amorphous-phase InGaZnO<sub>4</sub>, In atom (bonded to 5 O; 3.84 Å from the defect) at an O vacancy holding one H (charge -1; as H on metal; the missing O was bonded to 1 In and 2 Ga; nearest metals Ga at 1.5 Å, Zn at 1.6 Å, Zn at 2.3 Å, Ga at 2.5 Å and Ga at 3.0 Å) by LAK on r2SCAN geometries (remark: such values missed their lab check, which had only other elements; a learned potential made the glass; metals trap two of the electrons, and in HSE06 such forms are almost never as stable as charge +1; the sign means little, as η is near 1) → quadrupole coupling C_Q of ¹¹⁵In -129 MHz